Calculated properties

PBEsol gives orthorhombic Y$_2$O (Fddd, #70) a density of states within about 0.4 eV of the Fermi level of 0.684 states/eV per atom and a highest zone-centre vibration of the computed cell of 353.9 cm⁻¹.

r²SCAN gives FeNiPd7 (Fmm2) a density of states within about 0.4 eV of the Fermi level of 0.771 states/eV per atom, a spin polarisation near the Fermi level of -47.42 %, a largest spin moment on one atom of 3.560 μB and an energy of mixing from Fe2Pd7 and Ni2Pd7 in the Fmmm structure of -18.74 meV/atom.

r2SCAN+SOC gives monoclinic Nb$_8$Ni$_3$Ru (C2/m, #12) a density of states within about 0.4 eV of the Fermi level of 0.951 states/eV per atom.

r2SCAN-L predicts that orthorhombic Ag$_2$B (Immm, #71) has a density of states within about 0.4 eV of the Fermi level of 0.435 states/eV per atom.